Simulation summary

PET-OMAD-S (machine-learned potential) predicts that Ba4AuPTeS [Pm, no. 6] has a ΔEf of -1.31 eV/atom.

r2SCAN+D4 predicts that the (11-20) surface of SrZnOTe [P63mc] (10.4 Å film) has a theoretical bandgap of 2.83 eV.